Calculated properties

We ran harmonic transition-state theory on r2SCAN+rVV10//rev-vdW-DF2 on the reaction Si2Cl6* → SiCl2SiCl3* + Cl* on Si-terminated tetragonal MoSi2(112) precovered with 9.7 O per nm² (1.24 nm² cell) (remark: the same calculation in rev-vdW-DF2 missed its lab check on clean surfaces' barriers; the surface itself rearranges; the layer rearranges into a lower form than its reference; the layer has a lower arrangement that the search missed; counts from the reactant's rearranged layer; the search may have missed a lower arrangement of the layer; may include a further rebuilding of the surface; the barrier may be too low, as DFT didn't follow the whole path) and found that its log10 of the forward rate constant in s⁻¹ (200 °C) is 0.3, its log10 of the forward rate constant in s⁻¹ (300 °C) is 2.6, its log10 of the forward rate constant in s⁻¹ (400 °C) is 4.2 and its log10 of the backward rate constant in s⁻¹ (300 °C, per site at unit coverages) is -7.8.
When the recoil ejection of Cl from the surface of Si(111), with one H on each top Si atom, then modified (H replaced by Cl: 5.2 per nm²) (kick along the outward normal to the Cl atom, which has 1 Cl-Si bond to the surface and is outermost, 1.15 nm² cell at 0 K) is calculated with HSE06 on r2SCAN geometries (remark: the same calculation in r2SCAN missed its lab check on differences between elements' cohesive energies), the frozen-atom removal energy (to take neutral Cl far away with every atom frozen) is 4.07 eV.